DFT results

* Rb2Sr2IrO6 in C2/m: r²SCAN EFG tensor eigenvalue V$_{zz}$ for Rb -10.2 ×10²¹ V/m², EFG asymmetry parameter η at the Rb site 0.12, absolute value of the nuclear quadrupole coupling constant of rubidium 32.9 MHz, max. NQR freq. (Rb) 16.5 MHz, EFG tensor eigenvalue V$_{zz}$ for Sr 8.82 ×10²¹ V/m², EFG asymmetry parameter η at the Sr site 0.38
* Mg$_2$SnBi in P4/mmm, tetragonal: r2SCAN+rVV10 small-sphere absorption in water over the 400–700 nm range 14 μm²/μm³, small-sphere absorption in water over the 700–1350 nm range 2.8 μm²/μm³
* USc2Cs2S6 in C2/m: r2SCAN+rVV10 enthalpy of formation -1.98 eV atom⁻¹
* Y3NiIr2In3 in P-62m: r²SCAN (remark: metallic, and in good metals electrons carry most of the heat) B/G 2.62, longitudinal sound velocity v$_L$ 4.20 km/s, S-wave velocity V$_S$ 2.11 km/s, average speed of sound 2.37 km/s, Debye temperature θ$_D$ 257 K, κ$_L$,min 0.62 W m⁻¹ K⁻¹
* Rb3As2Cl9 in P-3m1: r2SCAN+rVV10 splitting of the top two valence bands 1.31 eV
* Ti$_2$FeRu$_2$Rh$_3$B$_2$ in Pbam, orthorhombic: r²SCAN Bader partial charge averaged over Ti sites 1.56 e, Bader partial charge averaged over Fe sites 0.56 e, Bader partial charge averaged over Ru sites -0.63 e, Bader partial charge averaged over Rh sites -0.70 e, Bader partial charge averaged over B sites -0.16 e
* Ti$_2$RuRh$_9$ in P4/mmm, tetragonal: r²SCAN average Bader volume per Ti atom 8.9 Å^3, average Bader volume per Ru atom 13.4 Å^3, average Bader volume per Rh atom 15.0 Å^3
* Mg$_8$Pd$_2$Au in C2/m, monoclinic: r²SCAN computed band-gap energy 0.00 eV
* Tl$_2$AuTaS$_4$ in Fddd, orthorhombic: r2SCAN+rVV10 Bader partial charge averaged over Tl sites 0.66 e, Bader partial charge averaged over Au sites 0.05 e, Bader partial charge averaged over Ta sites 1.99 e, Bader partial charge averaged over S sites -0.84 e
* In2 K1 Rb1 Te4 in I422, tetragonal: r2SCAN+rVV10 atomic volume 35.0 Å^3/atom
* CaSnSiS$_4$ in P2$_1$/m, monoclinic: r2SCAN+rVV10 density of states effective mass of holes 1.1 mₑ, effective density of states for holes at T = 300 K 3e+19 cm^-3, splitting of the top two valence bands 0.27 eV
* HfAu$_8$ in I4/mmm, tetragonal: r²SCAN N_5d(E$_F$) of Hf in states/(eV·Hf atom) 1.19, N_5d(E$_F$) of Au in states/(eV·Au atom) 0.11
* ZrPdP in Pnma: r²SCAN imaginary part of the dielectric constant due to interband transitions at 3 eV 16, imaginary part of the dielectric constant due to interband transitions at 5 eV 8.3
* Sc$_2$SiAs in Cmcm, orthorhombic: r²SCAN enthalpy of formation -1.20 eV atom⁻¹
* ScAgAuZn in F-43m: r²SCAN g(E$_F$) 0.51 per eV per atom
* TiAg$_2$Zn$_4$ in Cmmm, orthorhombic: r²SCAN m(Ti) 0.83 μB
* Mn$_2$IBr$_2$F in P3m1, trigonal: r2SCAN+U+rVV10 average Bader volume per Mn atom 12.2 Å^3, average Bader volume per I atom 38.5 Å^3, average Bader volume per Br atom 32.3 Å^3, average Bader volume per F atom 15.2 Å^3
* Zr6MoZn in I4/mmm: r²SCAN average Bader volume per Zr atom 20.3 Å^3, average Bader volume per Mo atom 25.0 Å^3, average Bader volume per Zn atom 19.7 Å^3
* C$_{18}$H$_{32}$CdN$_6$O$_8$ in C2, monoclinic: r2SCAN+rVV10 enthalpy of formation -0.42 eV atom⁻¹
* ScNi3 in P63/mmc: r²SCAN spontaneous magnetization 0.13 T, P(E$_F$) -74 %
* KIn(C$_2$O$_4$)$_2$·4H$_2$O in I4$_1$/a, tetragonal: r2SCAN+rVV10 electron effective mass in the ab plane 7.0 mₑ, electron effective mass m$_e$* along the c direction 44 mₑ
* KHfF$_5$ in Immm, orthorhombic: r2SCAN shifted to the HSE06 gap direct absorption edge (α = 1 μm⁻¹) 9.42 eV, computed absorption onset energy minus bandgap 0.39 eV, direct absorption edge (α = 10 μm⁻¹) 9.60 eV, absorption coefficient at 589 nm from direct transitions 0.00 per μm, ideal solar cell efficiency η (thickness L = 0.5 μm, direct absorption) 0.0 %
* Ba$_2$Mg$_2$Zn$_3$ in C2/m, monoclinic: r²SCAN plasma energy ħω_p 3.43 eV, Fermi velocity v$_F$ (rms) 4.41 ×10⁵ m/s, electrical resistivity times electron MFP 19.6 ×10⁻¹⁶ Ω m², smallest principal plasma frequency 2.99 eV, largest principal value of ω$_p$ 3.74 eV, electrical resistivity times electron mean free path (ρ·λ) for transport along the best axis 15.6 ×10⁻¹⁶ Ω m²
* ReAlGe in I4mm, tetragonal: r2SCAN shifted to the HSE06 gap index of refraction at 589 nm for light polarized perpendicular to the c-axis 4.42, refractive index for 589 nm light polarised parallel to the c-axis 5.52
* Ag$_2$ZnAuCl$_6$ in P1, triclinic: r2SCAN+rVV10 atomic volume 24.1 Å^3/atom
* Rb2Bi(ClO4)5 in P-1: r²SCAN effective mass of electrons 40.00 mₑ
* CoZr4S8 in C2/m: r²SCAN magnetic moment 0.13 μB/atom
* Au$_3$Ga$_2$Bi in Pmmn, orthorhombic: r²SCAN imaginary part of the dielectric constant due to interband transitions at 0.5 eV 62, imaginary part of the dielectric constant due to interband transitions at 0.75 eV 70, imaginary part of the dielectric constant due to interband transitions at 1 eV 59, imaginary part of the dielectric constant due to interband transitions at 1.25 eV 52, imaginary part of the dielectric constant due to interband transitions at 1.5 eV 40, imaginary part of the dielectric constant due to interband transitions at 2 eV 27
* Sc$_2$Mg$_2$Ni in I4/mmm, tetragonal: r²SCAN bare intraband plasma frequency ħω_p 4.38 eV, minimum unscreened plasma energy over polarizations 2.80 eV, lowest volume plasmon energy E$_p$ 12.46 eV, LSPR quality factor −ε′/ε″ (λ = 633 nm) 0.37, absorptance averaged over the solar spectrum in the opaque limit 38 %, T$_{lum}$ (film thickness 10 nm) 29 %
* BaPdAl in Pbcm, orthorhombic: r²SCAN g(E$_F$) 0.44 per eV per atom
* Nb$_5$Rh$_4$Au in P4/mmm, tetragonal: r²SCAN Bader partial charge averaged over Nb sites 1.02 e, Bader partial charge averaged over Rh sites -1.03 e, Bader partial charge averaged over Au sites -0.95 e
* La$_2$Rh$_2$Ga in Immm, orthorhombic: r²SCAN enthalpy of formation -0.82 eV atom⁻¹